Simulation summary

Crystal  Symmetry  Case  Theory  Remark  Result
gas-phase dissociative electron attachment e⁻ + GaMeBr2 → GaBr2⁻ + CH3  -  -  B2GP-PLYP-D3(BJ)//ωB97X-D3(BJ)  not checked against measurements  thermodynamic energy threshold E<sub>thr</sub> at 0 K -0.02 eV
O-deficient, Ca-doped monoclinic Hf<sub>0.5</sub>Zr<sub>0.5</sub>O<sub>2</sub> (P21/c), 9.38% of cation sites holding Ca and 4.69% of O sites empty for charge neutrality  -  fully relaxed, single Zr<sub>15</sub>Hf<sub>14</sub>Ca<sub>3</sub>O<sub>61</sub> SQS  HSE06 on r2SCAN+rVV10 geometries  not checked against measurements; a more distorted form of the stress-free polar phase is lower  highest occupied electronic level measured from that of the polar Pca2_1 structure, with energies lined up at the anions -0.10 eV; conduction band edge relative to that of the polar Pca21 phase, with levels aligned at the anions -0.11 eV
amorphous multicomponent oxide with In, Ga and Zn cations in a mole ratio of 5:1:6  -  nearest metal to an H on metal at an O vacancy holding one H (charge +1)  r2SCAN ΔSCF  not checked against measurements; a learned potential made the glass; without the cell's charged background, about 0.2 eV higher per unit of positive charge  Ga 2p XPS binding-energy shift from the element's average in the defect-free film (mean over 4 Ga-occupied sites) 0.33 eV; lowest Ga 2p chemical shift from the mean gallium binding energy in the defect-free film (4 sites where the atom is gallium) 0.15 eV; Ga 2p core-level binding energy shift relative to the Ga average in the defect-free film (maximum over 4 sites where the atom is Ga) 0.50 eV; In 3d XPS binding-energy shift from the element's average in the defect-free film (mean over 4 In-occupied sites) 0.20 eV; lowest In 3d chemical shift from the mean indium binding energy in the defect-free film (4 sites where the atom is indium) 0.11 eV; In 3d core-level binding energy shift relative to the In average in the defect-free film (maximum over 4 sites where the atom is In) 0.33 eV
α-cristobalite SiO<sub>2</sub>(101) with 4.9 Q3 silanols (single Si-OH) per nm²  -  reaction O-H* + AlCl3 → O-AlCl2* + HCl (first ligand exchange), surface cell area 1.63 nm²  ωB97M-V//r2SCAN+rVV10 with a CCSD(T) cluster correction  not checked against measurements  E<sub>ads</sub> before reaction (negative = bound) -1.67 eV; reaction energy ΔE, separated reactants → separated products -1.37 eV; reaction energy to the adsorbed product state, referenced to the separated reactants, before desorption -1.68 eV; desorption energy of the gaseous product 0.31 eV
one Cu atom adsorbed on (2×1)-O/W(110) with 1/2 ML O at 3-fold hollow sites  -  -  r2SCAN+rVV10  -  adatom–W bond length (shortest) at the lowest-barrier diffusion transition state 2.46 Å; height above the topmost atom of the clean surface at the saddle point of the lowest-barrier hop 0.98 Å; Bader charge at the saddle point of the lowest-barrier hop 0.03 e; size of the adatom's Hirshfeld spin moment at the activated state of the easiest hop 0.00 μ_B
tetragonal (P42/nmc) Hf0.5Zr0.5O2 with Gd on 6.25% of the cation sites and compensating vacancies on 1.56% of the O sites  -  clamped to the polar phase's (001) plane at +3% biaxial strain, in its own lowest orientation, one quasi-random Hf15Zr15Gd2O63 cell  r2SCAN+rVV10  this method missed its lab check; the tetragonal cell is distorted, and is tetragonal only on average  direction-averaged clamped-strain static permittivity 28.3; out-of-plane static dielectric constant (constant strain, c axis in plane) 28.7; lowest eigenvalue of the clamped static dielectric tensor 22.8; intermediate principal value of the clamped static dielectric tensor 30.0; largest principal low-frequency dielectric constant, clamped (fixed strain) 32.1
cristobalite-like GeSe<sub>2</sub>  I-42d  substitutional N on the Se site  DD-RSH-CAM  a lower state may be missing; a charge may not be stable; this method missed its lab check  donor level (+1/0) above E<sub>v</sub> 0.14 eV; donor level (+1/0) below E<sub>c</sub> 2.74 eV
5-fold site on the GaF<sub>3</sub>(01-12) surface  -  reaction Ga(py)* + pyridine(g) → Ga(py)2* (py = pyridine) at a top Ga atom (originally bonded to 5 F), surface unit cell of 2.01 nm²  ωB97M-V//r2SCAN+rVV10  not checked against measurements; a state may be metastable  ΔE of ligand uptake 0.21 eV
HfCp2Me2 adsorbed on TiN(111), with a full layer of O in the places of the next N, and H on one O in three  -  coverage 1.08 per nm², intact  vdW-DF2  not checked against measurements; an idealized termination  E<sub>ads</sub> (negative for stable adsorption) -0.82 eV
cyclo[CCHCHCHCH](a) → cyclo[CCCHCHCH](a) + H(a) step on a RuAl(100) slab with Al termination  -  -  rev-vdW-DF2  this method missed its lab check  intrinsic activation energy of the surface step, from the adsorbed reactant 1.63 eV
As• defect bonded to one each of Al, Ga and In near the Al<sub>2</sub>O<sub>3</sub>/In<sub>0.5</sub>Ga<sub>0.5</sub>As(001) (As-terminated) interface  -  1.1 Å into the In0.5Ga0.5As from interface 1, the upper As-terminated (001) face of In0.5Ga0.5As against Al2O3, total charge 0, reaction: As-H → bare As + H on a nearby anion  HISS  one path at one site in one model; not checked against measurements  barrier for the forward reaction 0.96 eV; reverse activation energy 0.10 eV; reaction energy ΔE<sub>r</sub> (E<sub>FS</sub> − E<sub>IS</sub>) 0.86 eV
hydroxylated monoclinic ZrO2(-111), with 4.5 bridging OH per nm²  -  reaction O-[C4H12NSi]* + HfCl4 → O-HfCl3* + [C4H12NSi]Cl* at a full inhibitor layer of bis(dimethylamino)dimethylsilane (bound by SiMe2(NMe2)2 + H* → SiC4H12N* + C2H7N; 2.3 per nm²), less one molecule per cell,, 1.33 nm² cell, gas at 10 Pa  transition-state theory on optB88-vdW//r2SCAN+rVV10  not checked against measurements; with estimated vibrations  log10 of the forward rate constant from the adsorbed state (s⁻¹) at 250 °C -11.1
half-Heusler MgNiBi  F-43m  -  r2SCAN (VASP)  not checked against measurements  ballistic conductance per unit area across the (001) plane 0.668 ×10¹⁵ S/m²; ballistic conductance per unit area across the (110) plane 0.658 ×10¹⁵ S/m²; ballistic conductance per unit area across the (111) plane 0.682 ×10¹⁵ S/m²; orientation-averaged ballistic conductance per unit area 0.669 ×10¹⁵ S/m²
amorphous multicomponent oxide with In, Ga and Zn cations in a mole ratio of 2:1:3  -  Zn atom (neighbours O at 1.98, 2.01, 2.03 and 2.03 Å; nearest metal Zn at 2.90 Å; 1.84 Å from the defect) at an O vacancy (charge +2; the missing O was bonded to 1 In, 1 Ga and 2 Zn; nearest metals Zn at 1.8 Å, In at 2.1 Å, Zn at 2.5 Å, Ga at 2.7 Å and Zn at 3.1 Å)  r2SCAN ΔSCF  not checked against measurements; a learned potential made the glass; includes a lasting rearrangement of the glass; without the cell's charged background, about 0.2 eV higher per unit of positive charge  Zn 2p XPS binding energy shift vs. the mean over Zn atoms in the defect-free film 0.88 eV
amorphous multicomponent oxide with In, Ga and Zn cations in a mole ratio of 1:1:4  -  In atom (bonded to 6 O; 3.98 Å from the defect) at interstitial H (charge -1; as a hydroxyl; nearest metals Zn at 2.4 Å, Zn at 2.4 Å, Ga at 3.1 Å, In at 3.4 Å and Ga at 3.4 Å)  r2SCAN  such values missed their lab check, which had only other elements; a learned potential made the glass; metals trap two of the electrons, and in HSE06 such forms are almost never as stable as charge +1  C_Q (e²qQ/h) of ¹¹⁵In 332 MHz; quadrupolar asymmetry 0.50
unsaturated bond on a Ga atom bonded to three As atoms, close to the interface of HfO<sub>2</sub> on GaAs(110)  -  0.9 Å inside GaAs from interface 1, the top GaAs (110) surface capped by HfO<sub>2</sub>  TASK  one site in one model; the same calculation in HSE06 failed its lab check on Si and SiC  Hubbard U of the defect level, U_eff, with q = 0 as the middle charge state 0.27 eV
2H-MoS2  P63/mmc  Sr on Mo's site, with the pure elements as reservoirs  r2SCAN+rVV10 with HSE06 band edges  a lower state may be missing; not checked against measurements  defect formation energy with E<sub>F</sub> halfway between the VBM and CBM 4.40 eV; stable charge state q at midgap E<sub>F</sub> -1 e
Lu3BC3  Cmcm  r2SCAN structure, axes a < b < c  HSE06  -  ballistic conductance per unit area across the (111) plane 0.0947 ×10¹⁵ S/m²
wurtzite Al<sub>0.75</sub>Sc<sub>0.25</sub>N with 4.17% Gd on the cation sublattice  -  fully relaxed, single Al<sub>34</sub>Sc<sub>12</sub>Gd<sub>2</sub>N<sub>48</sub> SQS  r2SCAN+rVV10  this method missed its lab check  high-frequency relative permittivity ε<sub>∞</sub> perpendicular to c 4.96; extraordinary component of the high-frequency dielectric tensor, E ∥ c 5.13
o-HfO<sub>2</sub>  Pca2<sub>1</sub>  Ta interstitial, best-case growth conditions for incorporation, μ_Ta = 0 eV with the elemental standard state as zero  r2SCAN with HSE06 band edges  a lower state may be missing; not checked against measurements  formation energy (charge +3, Fermi level at VBM) -4.11 eV; formation energy (charge +2, Fermi level at VBM) -0.65 eV; formation energy (charge +1, Fermi level at VBM) 2.85 eV; formation energy (charge 0, Fermi level at VBM) 7.88 eV; formation energy (charge -1, Fermi level at VBM) 12.77 eV
Sn-substituted anatase TiO<sub>2</sub> (3 Sn on Ti sites per 8 formula units)  -  single stress-free SQS cell, P2, axes as in undistorted anatase, a ≤ b  PBEsol on r2SCAN+rVV10 geometries  not checked against measurements  ⟨Z*<sub>aa</sub>⟩ of Sn 4.78 e; site-averaged b-axis Born effective charge of tin 4.78 e; average Born effective charge of Sn along the c axis 4.44 e; ⟨Z*<sub>aa</sub>⟩ of Ti 5.76 e; site-averaged b-axis Born effective charge of titanium 5.76 e; average Born effective charge of Ti along the c axis 5.20 e
product complex of the gas-phase ligand exchange Ir(acac)(CO)2 + AlI3 → IrI(CO)2 + Al(acac)I2  -  singlet; acac: acetylacetonate  ωB97X-D3(BJ)  -  separation of the aluminum and oxygen atoms between which the reaction forms a bond 1.78 Å; Al-O MBO (bond formed on reaction) 1.73
Si(100)-(2×1) with the dangling bond of every dimer atom saturated by one H  -  O atom (in CH3O2; bonded to C, and to Si of the surface) of reacted HCOOH (turned into CH3O2 (with H from the slab, on Si)), θ = 0.85 nm⁻²  r2SCAN ΔSCF on r2SCAN+rVV10 geometries  not checked against measurements; other products may be lower  O 1s CLS vs. C-bonded O in gas-phase HCOOH -2.39 eV; O 1s initial-state shift vs. C-bound O in HCOOH(g) 0.30 eV; O 1s final-state shift (screening part only) vs. C-bonded O in HCOOH(g) -2.69 eV
zincblende GaP  -  Na interstitial, Δμ<sub>i</sub> = 0 for all elements, relative to the elemental phases  r2SCAN with HSE06 band edges  a lower state may be missing; not checked against measurements  defect formation energy with E<sub>F</sub> halfway between the VBM and CBM 1.29 eV; stable charge state q at midgap E<sub>F</sub> 1 e
tetragonal BaTiO<sub>3</sub>  -  Ni interstitial, Δμ<sub>i</sub> = 0 for all elements, relative to the elemental phases  HSE06  the perfect host is probably unstable at 0 K; a lower state may be missing; a hybrid suits this metal reservoir poorly; not checked against measurements  defect formation energy with E<sub>F</sub> halfway between the VBM and CBM 0.47 eV; stable charge state q at midgap E<sub>F</sub> 2 e; formation energy (charge +3, Fermi level at VBM) -3.53 eV; formation energy (charge +2, Fermi level at VBM) -2.90 eV; formation energy (charge +1, Fermi level at VBM) -0.17 eV
thermal ALD of TiSi2 on Si-terminated C54-TiSi2(111) from Ti(N(CH3)2)4, then Si2Cl6, then H2  -  doses: 10 Pa for 2 s then 100 Pa for 10 s then 100 Pa for 10 s, with 5 s purges  a mean-field microkinetic model on r2SCAN+rVV10//rev-vdW-DF2 (worse than guessing on published processes)  this model missed its lab check; growth from the precursor alone may be false; the model has no sink for the precursor's carbon, so any that stays limits growth; saturation is unsure, as dense layers rebuild the surface; no growth of TiSi2, with solid C favoured; that may be false, as this functional puts deposition too far uphill  net GPC (Si, 100 °C) 0.00 atoms/nm²; net GPC (Ti, 100 °C) 0.00 atoms/nm²; net GPC (Si, 200 °C) 0.0073 atoms/nm²; net GPC (Ti, 200 °C) 0.0063 atoms/nm²
the reaction Hf(NH2)Cl3* → Hf(NH2)Cl2* + Cl* on Hf/N-terminated HfN(100)  -  -  harmonic transition-state theory on r2SCAN+rVV10//rev-vdW-DF2  the same calculation in rev-vdW-DF2 missed its lab check on barriers; the program warned about an electronic state  log10 of the forward rate constant in s⁻¹ at 200 °C 1.1; log10 of the forward rate constant in s⁻¹ at 300 °C 3.2; log10 of the forward rate constant in s⁻¹ at 400 °C 4.7; log₁₀(k_−1/s⁻¹), reverse step, per site with θ = 1 for each reacting adsorbate, T = 300 °C 8.4
O vacancy near the interface between monoclinic HfO<sub>2</sub>(001) and amorphous SiO<sub>2</sub>, HfO<sub>2</sub> on top  -  0.2 Å into the monoclinic HfO2 from interface 1, at a site bonded to 2 Hf + 1 Si  TASK  one site in one model; the same calculation in HSE06 missed its lab check  Hubbard U of the defect level, U_eff, with q = 0 as the middle charge state 2.44 eV; Hubbard U of the defect level, U_eff, with q = -1 as the middle charge state 0.70 eV
Ir(CH<sub>2</sub>CHCH<sub>2</sub>)* → Ir(CH<sub>2</sub>CHCH)* + H* on Ir(211)  -  -  r2SCAN+rVV10//rev-vdW-DF2  the same calculation in rev-vdW-DF2 missed its lab check  intrinsic activation energy of the surface step, from the adsorbed reactant 0.44 eV
the gas-phase dissociative electron attachment e⁻ + W(NtBu)(NMe2) → W(NMe2)⁻ + NtBu  -  -  ωB97M-V//ωB97X-D3(BJ)  not checked against measurements; a ground state's spin is unsure  thermodynamic energy threshold E<sub>thr</sub> at 0 K 4.70 eV
short-circuited Pt(001)/PbTiO<sub>3</sub>(001)/Pt(001) capacitor with a tetragonal P4mm film  -  17 cation planes thick, ending in TiO2, fcc Pt strained to fit the film, abrupt single-domain model, with Nb in place of all the outermost cations at its top interface, polarized toward the top interface  RPBE on r2SCAN+rVV10 geometries  not checked against measurements  out-of-plane electric field E<sub>z</sub> inside the film (negative if antiparallel to P) -0.5 MV/cm
gas-phase reaction MoOCl4 + Si(OCH3)(OSiH3)3 → MoO(OSi(OSiH3)3)Cl3 + CH3Cl  -  second reactant: a molecular model of a methoxy group; surface modeled: silica  ωB97X-D3(BJ)  -  r_C–Cl (new bond in product 2) 1.77 Å; MBO(C–Cl) for the new bond in the second product 0.97; partial atomic charge of carbon in the second product (Hirshfeld method) -0.08 e